Calculated properties

Task: estimate the rev-vdW-DF2 result for Mo(PhEt) adsorbed on Mo(111) (PhEt: ethylbenzene) (remark: this method missed its lab check).
Answer: formation energy relative to Mo(s), CH4(g) and H2(g) 5.14 eV

Task: estimate the optB88-vdW//rev-vdW-DF2 result for Ru(10-11) with adsorbed Ru(CO)3 (remark: the same calculation in rev-vdW-DF2 missed its lab check; a ligand is bound by another atom than usual).
Answer: formation energy referenced to solid Ru and gas-phase CH4, H2O and H2 3.21 eV

Q: What does HSE06 (relaxed in HSE06) give for oxygen interstitial in melt-quenched amorphous InGaZnO4 (3 K/ps) (at a site where it rests at charge 0 as a peroxide ion, with O bonded to Ga at 1.93 Å, Ga at 1.94 Å, and O bonded to In at 2.25 Å, Zn at 2.38 Å, Fermi level at the conduction band minimum, against ½O2) (remark: a learned potential made the glass; not checked against measurements, and a related check on crystals missed; one site in one model)?
A: The charged-state formation energy (q = 0) is 1.00 eV, the charged-state formation energy (q = -1) is 0.45 eV and the charged-state formation energy (q = -2) is -0.65 eV.